{"formula": "T-phase (P42/nmc) HfO₂ (101) film with 6 layers of metal ions and vacuum on both sides", "case": "indexed on a 3.6 × 3.6 × 5.2 Å cell, with 2 H2O taken up on each face, doped with 1 Al for Hf and 1 interstitial H per 45 Å² cell, dopants in the middle layers", "xc": "r²SCAN+rVV10", "remark": "not checked against measurements; the doped film is only metastable", "ΔE_sol(Al) (corundum + H₂O in, monoclinic HfO₂ out) [eV per Al]": 0.844}